Simulation summary

hafnium (Fm3̄m, #225) by r²SCAN -> net magnetization 0.00 Bohr magnetons per atom